Computed values

r2SCAN predicts that the (110) surface of NbPd [P4/mmm] (9.8 Å film) has a workfunction of 4.15 eV.
r2SCAN gives Mn₂Fe(001) [C2/c] (film 5.9 angstroms in thickness) (remark: doubtful) a workfunction of 5.09 eV.
HSE06 gives In₂GaP₃ [Cm] a theoretical max. energy gap near E_F of 1.603 eV and a theoretical energy gap between occupied and unoccupied states of 1.603 eV.
PBEsol predicts that the neutral Sn_{Te} defect (site 4 of 4) in Zr₃SnTe₈ [P6₃mc] (supercell size: 24 atoms) has an average nearest-neighbor outward relaxation at the defect site of -0.124 Å and a largest atomic shift in the host crystal of 0.894 Å.
rVV10 predicts that the Mn_{Sb} defect (3-fold site) in Sb₂AsS₂ [C2/m] (substitution level 1/12) (remark: doubtful: the average over energy may be far from the value at the Fermi level itself, and can even change the other way) has an electronic density of states near the Fermi level (within about 0.4 eV) of 0.100 states/eV per atom and a spin polarisation near the Fermi level of 38.51 %.
WC gives YSc₄(110) [I4/m] (film 20.7 angstroms in thickness) (remark: doubtful: it includes the strain energy of another functional's geometry) a surface energy of 1.31 J/m2.
PET-MAD-S 1.6 (machine-learned potential) gives In₂AlGa₂P₃S₃ [Pmm2] a V/N of 23.2 Å^3/atom.
r2SCAN gives lanthanum cobalt oxide(100) [Pnma] (film 5.3 angstroms in thickness) a nearest-neighbor distance averaged over all atoms of 1.949 Å, a film thickness (nucleus to nucleus) of 4.636 Å and a smallest interatomic separation of 1.829 Å.
SCAN+rVV10 gives the neutral V_{Se} defect (site 6 of 6) in a sheet of Hf₃ZrS₂Se₆ (supercell size: 36 atoms) a workfunction of 4.83 eV.
r2SCAN gives Ti2Ru5Al3 [P2/m] a smallest interatomic separation of 2.593 Å.
MACE-MPA-0 (machine-learned potential) gives a neutral Pd vacancy (site 1 of 5) in MgMnPd14 [P4/mmm] (32-atom cell, from the pure elements) a formation energy of 1.31 eV.
r2SCAN predicts that SrCuSb(11-20) [P6₃/mmc] (film 8.9 angstroms in thickness) has an electron affinity χ of 2.66 eV.
PBEsol predicts that YIrZn₄ [F-43m] has a theoretical max. energy gap near E_F of 0.789 eV and a theoretical energy gap between occupied and unoccupied states of 0.789 eV.
BEEF-vdW predicts that diiron silicide(101) [P4/mmm] (film 10.5 angstroms in thickness) has an electronic density of states near the Fermi level (within about 0.2 eV) of 0.709 states/eV per atom, a spin polarisation near the Fermi level of -12.49 % and a maximum atom-resolved spin moment of 2.637 μ_B.
r2SCAN predicts that the neutral V_{Cr} defect in CrAlF₆ [P-31c] (relative to the pure elements, supercell of 48 atoms) (remark: doubtful) has a formation energy of 13.89 eV.
r2SCAN gives the neutral V_{Se} defect (next to 2 Ba, 1 Ca and 3 Sr) in BaSr₂CaSe₄ [P2/m] (supercell size: 32 atoms) a total spin moment m_s of the cell of 0.000 μ_B and a maximum atom-resolved spin moment of 0.055 μ_B.